EtSH adsorbed on Si0.5Ge0.5(100)-(2×1), with one Cl on each dimer atom, coverage 0.82 per nm², intact by r2SCAN+rVV10 (remark: one random arrangement of the alloy) -> closest nonbonded contact between adsorbate S and surface Cl 3.58 Å